Compound, Symmetry, System, Method, Remark, ΔE_sub [eV]
SiC, #156, "Cl-for-C substitution (site 2 of 5), 1 of 20 replaced", MACE-MPA-0 (machine-learned potential), "doubtful: the cell, or its vacuum, may be too small for this result", 3.13
InCa4Sb, #123, "P-for-Sb substitution, 1 of 4 replaced", r2SCAN-L, -, 0.25